Crystal; Case; Functional; Remark; Smallest eigenvalue of the on-site force-constant matrix of Cr [eV/Å²]; on-site force constant of Cr along the intermediate principal axis [eV/Å²]; Largest eigenvalue of the on-site force-constant matrix of Cr [eV/Å²]
zinc-blende Ge0.5Si0.5; chromium on the germanium site (Cr(Ge)), modeled as ordered, net defect charge -1 e, N↑ − N↓ = 3; PBEsol; rough, as its electronic state depends on the k-points; 10.4; 10.4; 12.9